Simulation summary

## amorphous HfO₂ with 6.7 OH per 100 Å² of surface, reaction C8H18O3P* + H2O → OctPO3H2 + OH* at a full inhibitor layer of octylphosphonic acid (bound by OctPO3H2 + OH* → PC8H17O3* + H* + H2O; 5.0 per nm²), in-plane cell area 1.19 nm²
ωB97M-V//r2SCAN+rVV10 results
remark: r2SCAN+rVV10 missed its lab check on layers' densities and losses; one patch of a glass that a learned potential made; other bonds change too
adsorbed-product state energy with respect to the isolated reactants: 0.50 eV
reaction energy to the fully separated products, referenced to the separated reactants: 1.83 eV
desorption energy of the gaseous by-product: 1.33 eV

## clean (100) surface of TiN, reaction [C2H6N]* + Ru(EtCp)(NC4H4) → EtCp* + [C2H6N]Ru(NC4H4) (Ru(EtCp)(NC4H4) = (ethylcyclopentadienyl)(pyrrolyl)ruthenium) at a full inhibitor layer of bis(dimethylamino)dimethylsilane (bound by SiMe2(NMe2)2 → SiC4H12N* + C2H6N*; 1.1 per nm²), A = 1.78 nm², P = 10 Pa
transition-state theory on rev-vdW-DF2//r2SCAN+rVV10 results
remark: not checked against measurements; from a constrained structure, not a true saddle; its electronic state is in doubt; with estimated vibrations
base-10 logarithm of the unimolecular rate constant from the adsorbed state in s⁻¹ at 250 °C: -23.2